Calculated properties

Si–O bond cleavage in Si(OH)3-OSiF3 (a cluster model of SiO2) by H3PO4 in aqueous solution, 3 additional explicit waters, etchant concentration 1 mol/L, associative mechanism, alternative to the lowest-energy path located by PBE0-D3(BJ)/SMD//B3LYP-D4 (remark: this method missed its lab check) => maximum Gibbs energy rise from the reactants or any minimum to a later transition state at 25 °C 69.8 kJ/mol
aqueous cleavage of the B-N bond of B(OH)2-NHBH2 (a cluster model of boron nitride) by water (helped by H3PO4), 3 added explicit waters, c(etchant) = 1 mol/L, along the associative path by ωB97M-V/SMD//B3LYP-D4 (remark: this method missed its lab check) => maximum Gibbs energy rise from the reactants or any minimum to a later transition state at 25 °C 85.2 kJ/mol, log10 of the per-bond transition state theory rate in s⁻¹ at 25 °C in 1 M etchant -2.1, log10 k_Eyring (second order, per bond, k in L mol⁻¹ s⁻¹, dilute limit, 25 °C) -2.1
neutral Si–N hydrolysis of Si(NH2)(OH)2-NHSiH3 (Si3N4 cluster model) in water, neat H₂O, associative path, 3 added explicit H₂O by DLPNO-CCSD(T)/CBS//B3LYP-D4 plus ωB97M-V/SMD solvation (remark: this method missed its lab check; ωB97M-V's Si-N barriers are far below those from measured etch rates) => maximum Gibbs energy rise from the reactants or any minimum to a later transition state at 25 °C 62.2 kJ/mol, log10 of the pseudo-first-order Eyring rate constant per bond in s⁻¹ at 25 °C in pure water 1.9
the aqueous cleavage of the Si-N bond of Si(NHSiH3)2(OH)-NHSiH3 (a cluster model of silicon nitride) by OH⁻, 3 further explicit waters, etchant at 1 mol/L, an alternative to the lowest path found, associative path by DLPNO-CCSD(T)/CBS//B3LYP-D4 plus ωB97M-V/SMD solvation (remark: this method missed its lab check; ωB97M-V's Si-N barriers are far below those from measured etch rates) => maximum Gibbs energy rise from the reactants or any minimum to a later transition state at 25 °C 65.0 kJ/mol
Si–O bond cleavage in SiF3-OSi(OH)F2 (a cluster model of SiO2) by H3PO4 in aqueous solution, 3 added explicit waters, c(etchant) = 1 mol/L, along the associative path by LC-ωPBE-D3(BJ)/SMD//B3LYP-D4 (remark: this method missed its lab check) => maximum Gibbs energy rise from the reactants or any minimum to a later transition state at 25 °C 49.8 kJ/mol, log10 of the per-bond transition state theory rate in s⁻¹ at 25 °C in 1 M etchant 4.1
the aqueous cleavage of the Si-O bond of Si(OH)3-OSiH3 (a cluster model of SiO2) by HF, 1 further explicit water, etchant at 1 mol/L, associative path by ωB97M-V/C-PCM//B3LYP-D4 (remark: this method missed its lab check) => maximum Gibbs energy rise from the reactants or any minimum to a later transition state at 25 °C 80.8 kJ/mol, log10 of the per-bond transition state theory rate in s⁻¹ at 25 °C in 1 M etchant -1.4
oxidative attack of aqueous HO2⁻ on the Ge–Si bond of the Ge(SiH3)(OH)2–SiH3 cluster model of SiGe, no further explicit waters, etchant at 1 mol/L, an alternative to the lowest path found, multistep oxidation by PBE0-D3(BJ)/SMD//B3LYP-D4 (remark: this method missed its lab check; with so few waters the separated reactants lie too high, so the etchant seems too reactive; ωB97M-V's barriers for Ge and SiGe are far above those from measured etch rates) => maximum Gibbs energy rise from the reactants or any minimum to a later transition state at 25 °C 19.4 kJ/mol
In–N bond cleavage in In(OH)2(H2O)-NH2 (a cluster model of InN) by HCl in aqueous solution, microsolvated by 3 additional H2O, c(preassociated etchant) = 1 mol/L, entering ligand first adds to the metal center by ωB97M-V/SMD//B3LYP-D4 (remark: this method missed its lab check; the metal has fewer neighbors than in many solids, so may react far more easily than its film; the metal may hold too few waters; ωB97M-V's barriers on metals are below measured ones) => maximum Gibbs energy rise from the reactants or any minimum to a later transition state at 25 °C 47.8 kJ/mol, log₁₀(k_TST/s⁻¹) per bond (25 °C, [preassociated etchant] = 1 M) 4.4
HF attack on SiH2(NH2)–NHSiH3 (molecular model of hydrogen-rich SiN_x or polysilazane) in water with cleavage of the Si–N bond, 1 M etchant plus 3 more explicit water molecules, associative channel, second alternative to the lowest channel identified by r²SCAN-D4/SMD//B3LYP-D4 (remark: this method missed its lab check; ωB97M-V's Si-N barriers are far below those from measured etch rates) => maximum Gibbs energy rise from the reactants or any minimum to a later transition state at 25 °C 78.4 kJ/mol
aqueous-phase rupture of the Ge–N linkage in Ge(OH)3-NHGe(OH)3, a molecular model of surface-oxidised germanium nitride, by H2O2 whose O–O bond stays unbroken, 3 added explicit waters, c(etchant) = 1 mol/L, along the associative path by LC-ωPBE-D3(BJ)/SMD//B3LYP-D4 (remark: this method missed its lab check) => maximum Gibbs energy rise from the reactants or any minimum to a later transition state at 25 °C 59.7 kJ/mol, log10 of the per-bond transition state theory rate in s⁻¹ at 25 °C in 1 M etchant 2.3
SiH2F-H + H2O2 reaction (Si–H oxidation, aqueous), 3 additional explicit waters, etchant concentration 1 mol L⁻¹, via a stepwise oxidation mechanism, not the lowest route located by ωB97M-V/SMD//B3LYP-D4 (remark: this method missed its lab check; rough, as a constrained structure stands in for a saddle) => maximum Gibbs energy rise from the reactants or any minimum to a later transition state at 25 °C 106.0 kJ/mol
aqueous Si–O scission in a SiF3-OSi(OH)3 cluster used to model SiO2 (H2O as the attacking species, F⁻ as the assisting anion), 3 added explicit waters, c(etchant) = 1 mol/L, along the associative path by PBE0-D3(BJ)/SMD//B3LYP-D4 (remark: this method missed its lab check) => Gibbs free energy of activation ΔG‡ at 25 °C for the greatest climb from the reactants or any previously reached minimum (whether or not on the path) 68.9 kJ/mol, log10 of the per-bond transition state theory rate in s⁻¹ at 25 °C in 1 M etchant 0.7
aqueous cleavage of the Si-Si bond of SiH3-SiH3 (a cluster model of silicon) by HO2⁻ (keeping its O-O bond), 3 added explicit waters, c(etchant) = 1 mol/L, along the associative path by ωB97M-V/C-PCM//B3LYP-D4 (remark: this method missed its lab check) => maximum Gibbs energy rise from the reactants or any minimum to a later transition state at 25 °C 48.3 kJ/mol, log10 of the per-bond transition state theory rate in s⁻¹ at 25 °C in 1 M etchant 4.3
reaction of the silicon oxynitride model cluster Si(NHSiH3)2(OH)-OSiH3 with aqueous HF2⁻ to break the Si–O bond, 3 added explicit waters, c(etchant) = 1 mol/L, along the associative path by r²SCAN-D4/SMD//B3LYP-D4 (remark: this method missed its lab check) => maximum Gibbs energy rise from the reactants or any minimum to a later transition state at 25 °C 40.6 kJ/mol, log10 of the per-bond transition state theory rate in s⁻¹ at 25 °C in 1 M etchant 5.7
NH3-induced Si–Si bond scission in the silicon model cluster Si(SiH3)(OH)2–SiH3 in the aqueous phase, 3 added explicit waters, c(etchant) = 1 mol/L, along the associative path by r²SCAN-D4/SMD//B3LYP-D4 (remark: this method missed its lab check) => maximum Gibbs energy rise from the reactants or any minimum to a later transition state at 25 °C 89.6 kJ/mol, log10 of the per-bond transition state theory rate in s⁻¹ at 25 °C in 1 M etchant -2.9
the aqueous cleavage of the Ga-P bond of Ga(OH)2(H2O)-PH2 (a cluster model of GaP) by water, 4 further explicit waters, in pure water, hydrolysis by ωB97M-V/C-PCM//B3LYP-D4 (remark: this method missed its lab check; the metal has fewer neighbors than in many solids, so may react far more easily than its film; the metal may hold too few waters; ωB97M-V's barriers on metals are below measured ones) => maximum Gibbs energy rise from the reactants or any minimum to a later transition state at 25 °C 77.8 kJ/mol, log10 of the pseudo-first-order Eyring rate constant per bond in s⁻¹ at 25 °C in pure water -0.8